Computed values

| Compound | Space group | Theory | Average volume per atom [Å³ per atom] |
|---|---|---|---|
| SnAlN | P3m1 | r2SCAN+rVV10 | 15.8 |